The recoil ejection of F from the surface of Si(100)-(2×1):Cl surface (one Cl per dimer atom) after substitution of F for Cl at 1.7 sites/nm² (momentum imparted along the outward normal to F lying 0.44 Å below the uppermost atom and held to the surface by 1 F-Si bond, 1.18 nm² surface cell at 0 K) was studied in r2SCAN (remark: this method missed its lab check on differences between elements' cohesive energies), where its energy to remove a neutral F atom to infinity without relaxation equals 5.75 eV.

Within HSE06 on r2SCAN geometries, the recoil ejection of GeCl from the surface of Cl-terminated Si0.5Ge0.5(100)-(2×1) (one Cl per dimer atom) (kick along the outward normal to the group GeCl as a whole, which has 2 Ge-Ge and 1 Ge-Si bonds to the surface and whose Ge lies 2.05 Å below the highest atom, 1.22 nm² cell at 0 K) (remark: not checked against measurements) is found to have an E_removal (neutral GeCl to infinite separation, unrelaxed) of 5.11 eV.

Within PBEsol on r2SCAN geometries, the recoil ejection of H from the surface of α-cristobalite SiO2(101) with 2.4 OSiMe3 and 2.4 OH per nm² (outermost H atom with 1 H-C bond to the surface, recoil along the outward surface normal, 1.63 nm² cell, 0 K) (remark: not checked against measurements) is found to have an energy to remove a neutral H atom to infinity without relaxation of 5.06 eV.